First-principles data

Calculations on a surface Ir atom (bonded to 9 Ir, and to Cl and Ti of the adsorbate; 0.1 Å above the adsorbate-free surface's top heavy atom) beside the adsorbed product of the step TiCl3* → TiCl2* + Cl* (earlier: TiCl4 dissociates at its bond to Cl) on pristine Ir(111) (areal coverage of 0.98 per square nanometer) with r2SCAN ΔSCF on r2SCAN+rVV10 geometries (remark: its lab check passed, but had no case like this; the product may have lower forms) yield a BE(Ir 4f7/2) relative to the Fermi edge with single-line experimental calibration of 60.48 eV, an iridium 4f7/2 core-electron binding energy shift (ΔCEBE) from the same level in the substrate of -0.32 eV, an initial-state term of ΔEB(Ir 4f7/2) relative to the substrate line of -0.31 eV and an Ir 4f7/2 XPS shift due to final-state effects, measured from the substrate's own peak of -0.01 eV.